{"compound": "ScZrS", "space_group": "P4/nmm", "method": "TM", "density of states within about 0.4 eV of the Fermi level [states/eV per atom]": 0.816}
{"compound": "YV4Fe8", "space_group": "I4/mmm", "system": "neutral Fe vacancy (site 2 of 2), 26-atom cell", "method": "DFT (r2SCAN)", "remark": "doubtful", "density of states within about 0.4 eV of the Fermi level [states/eV per atom]": 0.779, "spin polarisation near the Fermi level [%]": -13.03, "net spin moment of the cell [μB]": 19.22, "largest spin moment on one atom [μB]": 2.634}
{"compound": "TiPdGe", "space_group": "P-6m2", "system": "neutral point defect V_Ge, 36 atoms per supercell", "method": "DFT (PBEsol)", "density of states within about 0.4 eV of the Fermi level [states/eV per atom]": 0.707}
{"compound": "Ru2Zn11In", "space_group": "P1", "system": "near pair", "method": "optB88-vdW", "density of states within about 0.4 eV of the Fermi level [states/eV per atom]": 0.377}
{"compound": "La2HfZrPt2", "space_group": "C2/c", "system": "neutral Pt-on-Hf antisite, 24-atom cell", "method": "hybrid DFT (HSE06)", "density of states within about 0.4 eV of the Fermi level [states/eV per atom]": 0.775}
{"compound": "Nb2WMoSi8", "space_group": "Cmm2", "system": "neutral point defect V_Nb (site 1 of 2), 36 atoms per supercell", "method": "BEEF-vdW", "density of states within about 0.4 eV of the Fermi level [states/eV per atom]": 0.321}
{"compound": "Sc10Ge4N3", "space_group": "I4/mmm", "system": "neutral point defect V_N (site 2 of 2), 34 atoms per supercell", "method": "HSEsol", "density of states within about 0.4 eV of the Fermi level [states/eV per atom]": 0.540}
{"compound": "Rh7In", "space_group": "Fm-3m", "system": "neutral point defect V_Rh (next to 12 Rh), 32 atoms per supercell", "method": "DFT (PBEsol)", "density of states within about 0.4 eV of the Fermi level [states/eV per atom]": 1.110}